Computed values

RuZr3O (110) surface [Cmcm, no. 63], 12.6 Å thin film | HSE06 | work function Φ: 3.3 eV
Zr2Co2Au [P4/mbm], (100) surface, 10.3 Å film | r²SCAN+rVV10 | work function Φ: 3.7 eV
Cu2NiCo (11-20) surface [P3m1, no. 156], 3.7 Å thin film | r2SCAN | average DOS within approximately ±0.2 eV of the Fermi level: 0.573 states/eV per atom | spin polarization around the Fermi energy: -52.22 % | maximum spin magnetic moment on a single atom: 2.123 Bohr magnetons
Ga2InBAs4 (11-20) surface [R3m, no. 160], 5.9 Å thin film | r2SCAN | ⟨dNN⟩: 2.284 angstrom | separation of the film's two opposite outermost atomic planes: 4.585 angstrom | min. internuclear distance: 1.755 angstrom
Rb2NiH4 [I4/mmm], (100) surface, 5.9 Å film | HSE06 | conduction band minimum below the vacuum level: 1.2 eV
InCu6Y6Ge2 [C2/m, no. 12] | PET-OMAD-S (machine-learned potential) | formation energy per atom: -0.5 eV/atom
ZnLaC [C2/m, no. 12], point defect Mg_Zn, 1 of 8 replaced | r2SCAN | substitution energy E_sub: 0.7 eV
SiC [Cm, no. 8], point defect B_C (site 3 of 7), 7.14% B doping | r2SCAN | average DOS within approximately ±0.4 eV of the Fermi level: 0.034 states/eV per atom
NiTl2Br4 [P4/mmm, no. 123] | HSE06 | average electron effective mass: 0.90 m0
Ag2S3 (100) surface [Fdd2, no. 43], 15.0 Å thin film | WC (remark: doubtful: it includes the strain energy of another functional's geometry) | surface energy γ: 0.5 J/m2
GeS2 [I-42d, no. 122], point defect Bi_S, 1 of 20 replaced | LDA | total spin magnetic moment of the cell: 1 Bohr magnetons | maximum spin magnetic moment on a single atom: 0.644 Bohr magnetons
Sn6Cu5Au [R-3, no. 148] | EV93 | theoretical energy band gap: 0.0 eV
Pd12In3Sn [P4/mmm], Pb substituting for In (site 1 of 2), 1 in 6 | SG4 | average DOS within approximately ±0.4 eV of the Fermi level: 0.699 states/eV per atom
TaHfVO6 (100) surface [P4_2nm, no. 102], 9.5 Å thin film | HSE06 | conduction band minimum below the vacuum level: 4.2 eV
MnBaP2Se8 [P-3, no. 147] | PBEsol+SOC | maximum spin magnetic moment on a single atom: 2.916 Bohr magnetons | magnitude of the largest atomic orbital magnetic moment: 0.002 Bohr magnetons
InLiK2As2 (110) surface [Cmce, no. 64], 14.8 Å thin film | HSE06 | theoretical direct band gap: 1.358 eV